First-principles data

Cu₃MnS₄ [I-42m]
functional: DFT-r2SCAN
plasma frequency: 3.92 eV
rms Fermi velocity: 4.83 ×10⁵ m/s
resistivity times mean free path: 16.2 ×10⁻¹⁶ Ω m²
lowest plasma frequency: 3.84 eV
highest plasma frequency: 3.97 eV
resistivity times mean free path along best axis: 15.8 ×10⁻¹⁶ Ω m²

Y₂W₂C₃ [C2/m]
functional: DFT-r2SCAN
plasma frequency: 3.11 eV
rms Fermi velocity: 5.12 ×10⁵ m/s
resistivity times mean free path: 27.2 ×10⁻¹⁶ Ω m²
lowest plasma frequency: 2.38 eV
highest plasma frequency: 3.54 eV
resistivity times mean free path along best axis: 20.8 ×10⁻¹⁶ Ω m²

CrPd4Pt3 [Immm]
functional: DFT-r2SCAN
plasma frequency: 4.07 eV
rms Fermi velocity: 2.56 ×10⁵ m/s
resistivity times mean free path: 9.01 ×10⁻¹⁶ Ω m²
lowest plasma frequency: 3.37 eV
highest plasma frequency: 4.45 eV
resistivity times mean free path along best axis: 7.80 ×10⁻¹⁶ Ω m²

MgHfZnGa [Pmmm]
functional: DFT-r2SCAN
plasma frequency: 4.92 eV
rms Fermi velocity: 7.27 ×10⁵ m/s
resistivity times mean free path: 15.9 ×10⁻¹⁶ Ω m²
lowest plasma frequency: 4.37 eV
highest plasma frequency: 5.46 eV
resistivity times mean free path along best axis: 13.1 ×10⁻¹⁶ Ω m²

Fe₂Ni [C2/m]
functional: DFT-r2SCAN
plasma frequency: 6.23 eV
rms Fermi velocity: 5.41 ×10⁵ m/s
resistivity times mean free path: 9.37 ×10⁻¹⁶ Ω m²
lowest plasma frequency: 6.07 eV
highest plasma frequency: 6.42 eV
resistivity times mean free path along best axis: 8.60 ×10⁻¹⁶ Ω m²

Eu [Cmme]
functional: DFT-r2SCAN
plasma frequency: 1.59 eV
rms Fermi velocity: 2.70 ×10⁵ m/s
resistivity times mean free path: 55.6 ×10⁻¹⁶ Ω m²
lowest plasma frequency: 0.94 eV
highest plasma frequency: 1.90 eV
resistivity times mean free path along best axis: 39.4 ×10⁻¹⁶ Ω m²

YbHgO2 [R-3m]
functional: DFT-r2SCAN
plasma frequency: 2.02 eV
rms Fermi velocity: 2.74 ×10⁵ m/s
resistivity times mean free path: 35.8 ×10⁻¹⁶ Ω m²
lowest plasma frequency: 1.06 eV
highest plasma frequency: 2.35 eV
resistivity times mean free path along best axis: 26.6 ×10⁻¹⁶ Ω m²

LaTe₂ [Pma2]
functional: r²SCAN+rVV10
plasma frequency: 1.16 eV
rms Fermi velocity: 4.15 ×10⁵ m/s
resistivity times mean free path: 174 ×10⁻¹⁶ Ω m²
lowest plasma frequency: 0.37 eV
highest plasma frequency: 1.60 eV
resistivity times mean free path along best axis: 99.8 ×10⁻¹⁶ Ω m²

U₂Ru₃Si₅ [C2/c]
functional: DFT-r2SCAN
plasma frequency: 1.16 eV
rms Fermi velocity: 1.26 ×10⁵ m/s
resistivity times mean free path: 51.6 ×10⁻¹⁶ Ω m²
lowest plasma frequency: 1.01 eV
highest plasma frequency: 1.33 eV
resistivity times mean free path along best axis: 45.2 ×10⁻¹⁶ Ω m²

BaMg [Imma]
functional: DFT-r2SCAN
plasma frequency: 3.40 eV
rms Fermi velocity: 4.10 ×10⁵ m/s
resistivity times mean free path: 19.1 ×10⁻¹⁶ Ω m²
lowest plasma frequency: 3.06 eV
highest plasma frequency: 3.90 eV
resistivity times mean free path along best axis: 15.6 ×10⁻¹⁶ Ω m²

Sc₂MnIr₃ [P6₃/mmc]
functional: DFT-r2SCAN
plasma frequency: 1.74 eV
rms Fermi velocity: 1.69 ×10⁵ m/s
resistivity times mean free path: 29.7 ×10⁻¹⁶ Ω m²
lowest plasma frequency: 1.58 eV
highest plasma frequency: 1.82 eV
resistivity times mean free path along best axis: 27.5 ×10⁻¹⁶ Ω m²

TaNb14Ge [P4/mmm]
functional: DFT-r2SCAN
plasma frequency: 5.43 eV
rms Fermi velocity: 4.10 ×10⁵ m/s
resistivity times mean free path: 7.29 ×10⁻¹⁶ Ω m²
lowest plasma frequency: 5.38 eV
highest plasma frequency: 5.51 eV
resistivity times mean free path along best axis: 7.01 ×10⁻¹⁶ Ω m²